Calculated properties

r²SCAN ΔSCF on r²SCAN+rVV10 geometries run on hydroxylated monoclinic HfO2(-111) surface (2.3 terminal OH/nm², 2.3 bridging OH/nm²), surface O atom (bonded to H and Hf, and to Si of the adsorbate; 0.2 Å above the adsorbate-free surface's top heavy atom) beside intact adsorbed SiCl2, θ = 0.76 nm⁻² (remark: its lab check passed, but had no case like this; at best metastable, as a reacted form is lower) finished: core-level O 1s binding energy (from the vacuum level of the adsorbate-free surface, calibrated to one measured line) = 537.54 eV, core-level O 1s binding-energy shift (relative to the substrate's own line) = 2.33 eV, initial-state part of the O 1s shift (relative to the substrate's own line) = 1.32 eV, final-state (screening) part of the O 1s shift (relative to the substrate's own line) = 1.01 eV
r²SCAN ΔSCF on r²SCAN+rVV10 geometries run on (101) surface of α-cristobalite SiO2 with a single-silanol density of 4.9 nm⁻², O atom (in C4H10GaO3; bonded to O and Ga; accepting an H bond from O) of the adsorbed product of the step O-GaEt2* + O3 → O-GaEt(OOOEt)* (earlier: GaEt3 binds at O-H and loses Et as C2H6), θ = 0.61 nm⁻² (remark: its lab check passed, but had no case like this; the product may have lower forms) finished: core-level O 1s binding energy (from the vacuum level of the adsorbate-free surface, calibrated to one measured line) = 537.66 eV, core-level O 1s binding-energy shift (relative to the substrate's own line) = -0.31 eV, initial-state part of the O 1s shift (relative to the substrate's own line) = 0.58 eV, final-state (screening) part of the O 1s shift (relative to the substrate's own line) = -0.89 eV
PBEsol ΔSCF on r²SCAN+rVV10 geometries run on hydroxylated α-Al2O3(0001), with 15.3 bridging OH per nm², surface O atom (bonded to H and 2 Al, and to Ta of the adsorbate; donating 2 H bonds to O; 0.1 Å above the adsorbate-free surface's top heavy atom; one of 2 alike) beside the adsorbed product of the step O-H* + Ta(NtBu)(NEt2)3 → O-Ta(NtBu)(NEt2)2* + HNEt2, coverage 0.73 per nm² (remark: its lab check passed, but had no case like this; the product may have lower forms) finished: core-level O 1s binding energy (from the vacuum level of the adsorbate-free surface, calibrated to one measured line) = 535.72 eV, core-level O 1s binding-energy shift (relative to the substrate's own line) = 1.38 eV
r²SCAN ΔSCF on r²SCAN+rVV10 geometries run on hydroxylated monoclinic ZrO2(-111), with 4.5 bridging OH per nm², surface O atom (bonded to Zr, and to Zr of the adsorbate; accepting an H bond from O; 0.5 Å above the adsorbate-free surface's top heavy atom) beside the adsorbed product of the step O-H* + O-Zr(C5H5)(NMe2)2* → (O)2Zr(C5H5)(NMe2)* + HNMe2 (earlier: ZrCp(NMe2)3 binds at O-H and loses NMe2 as HNMe2), coverage 0.75 per nm² (remark: its lab check passed, but had no case like this; the product may have lower forms) finished: core-level O 1s binding energy (from the vacuum level of the adsorbate-free surface, calibrated to one measured line) = 533.71 eV, core-level O 1s binding-energy shift (relative to the substrate's own line) = -0.95 eV, initial-state part of the O 1s shift (relative to the substrate's own line) = -0.90 eV, final-state (screening) part of the O 1s shift (relative to the substrate's own line) = -0.05 eV
PBEsol ΔSCF on r²SCAN+rVV10 geometries run on hydroxylated (0001) surface of wurtzite ZnO with 5.6 bridging OH groups per nm², surface O atom (bonded to H and Zn; accepting an H bond from N; 0.7 Å above the adsorbate-free surface's top heavy atom) beside the adsorbed product of the step OH* + N2H4 → NHNH2* + H2O, θ = 0.92 nm⁻² (remark: the slab has an unscreened polarization field; the slab's own field lowers the top's lines by roughly 0.2 eV against the substrate's; the product may have lower forms) finished: core-level O 1s binding energy (from the vacuum level of the adsorbate-free surface, calibrated to one measured line) = 533.94 eV, core-level O 1s binding-energy shift (relative to the substrate's own line) = 0.42 eV